Simulation summary

With PBE, we obtain for Li<sub>2</sub>CuTi (P4/mmm) (at 16 GPa) (remark: doubtful) a magnetic moment per atom of 0.09 μ_B/atom. Calculations on ScVMnOs (F-43m) with r2SCAN (remark: doubtful) yield a magnetic moment per atom of 0.39 μ_B/atom. Calculations on Pb<sub>3</sub>SnRu<sub>2</sub>O<sub>9</sub> (P4/mmm) with HSE06 yield a magnetic moment per atom of 0.27 μ_B/atom. Calculations on MnPtCoPd (P4mm) with vdW-DF-C09 (remark: not the ground state) yield a magnetic moment per atom of 1.59 μ_B/atom.